Calculated properties

1. ZnInAlTeSe3 in #1, 300 K: r2SCAN+rVV10 frequency ω at which the normalized cumulative κ_L of 100 nm grains reaches 50% 43 cm⁻¹, frequency ω at which the normalized cumulative κ_L of 100 nm grains reaches 90% 81 cm⁻¹
2. ordered Sb2Se0.75S2.25 in #2, S 2p core-level photoemission, reference: 2H-TaS2, in space group 194: r²SCAN VBM-referenced binding energy (BE) 160.75 eV, core-level shift (CLS) -0.06 eV, core-level shift excluding final-state screening -0.04 eV, core-hole screening contribution to the binding energy shift -0.01 eV
3. NaBa3BiO6 in #167: r²SCAN vibrational free energy at 50 K 44 meV atom⁻¹, vibrational free energy at 100 K 41 meV atom⁻¹, vibrational free energy at 200 K 26 meV atom⁻¹, vibrational free energy at 298 K 2 meV atom⁻¹, vibrational free energy at 600 K -114 meV atom⁻¹, vibrational free energy at 1000 K -325 meV atom⁻¹
4. Nb3SBr7 in #156, 600 K: r2SCAN+rVV10 median group velocity v_g of the heat carriers in the most thermally resistive direction 1.4 km s⁻¹, median lifetime of heat-carrying phonons along the direction of lowest thermal conductivity 18 ps
5. Cd3Se2S in #9: r2SCAN and r2SCAN+rVV10 highest LO frequency of the IR-active modes 287 cm⁻¹
6. AgNbWO6 in P-31c: r²SCAN (remark: has imaginary modes) ε_∞ 5.78, index of refraction 2.40, optical anisotropy Δn 0.365, sub-gap reflectivity R 0.170, electronic polarizability 17.4 Å³ per formula unit, highest LO frequency of the IR-active modes 705 cm⁻¹
7. BaVO2(AsO4) in #14: r²SCAN ε_∞ 3.57, vibrational part of the static dielectric constant 9.40, index of refraction 1.89, optical anisotropy Δn 0.142, sub-gap reflectivity R 0.095, electronic polarizability 14.4 Å³ per formula unit
8. tetragonal pentamolybdenum trisilicide in #140: r²SCAN thermal expansion coefficient along the a axis at 300 K 5.3 10⁻⁶/K, α_b (300 K) 5.3 10⁻⁶/K, α_c(300 K) 9.4 10⁻⁶/K; vs experiment: linear thermal expansion coefficient = 6.7 10⁻⁶/K, linear thermal expansion coefficient = 11.5 10⁻⁶/K (D8m, single crystal, along c, 300 K)